{"formula": "ordered AlSe0.5S0.5", "case": "sheet, on the lattice of Ga2SeS", "xc": "GGA-PBEsol", "ionization potential (IP) [eV]": 5.96}
{"formula": "WMoS4", "case": "sheet, +0.75% uniaxial strain along a shortest lattice vector", "xc": "GGA-PBEsol", "ionization potential (IP) [eV]": 5.87}
{"formula": "BiIn2SbTe6", "case": "sheet, -2% uniaxial strain along a shortest lattice vector", "xc": "GGA-PBE", "remark": "doubtful", "ionization potential (IP) [eV]": 5.14}
{"formula": "Br6SnZn", "case": "sheet, +4% biaxial strain in its plane", "xc": "r²SCAN", "ionization potential (IP) [eV]": 7.59}